Simulation summary

formula & symmetry & system & theory & calculated band gap [eV] \\
\hline
AuLi$_{3}$O$_{3}$ & P4$_{2}$/mnm & in the unit cell of Li$_{3}$CuO$_{3}$ & HSE06 & 3.50 \\